At the optB86b-vdW level, a stack of α-In2Se3 (fourfold side down), α-In2Se3 (fourfold side down) and α-In2Se3 (fourfold side up) (bottom to top) in AbBcA BcCaB CbAaC stacking (atomic planes listed from the bottom, A/B/C for anions and a/b/c for cations) (remark: not checked against measurements; rough, as the gap is nearly or fully closed) shows an interlayer adhesion energy per interface of 20.28 meV/Å², a Δφ (electrostatic potential in vacuum, above minus below) of -665.0 mV and a vertical 2D polarization (up is positive) of -5.888 pC/m.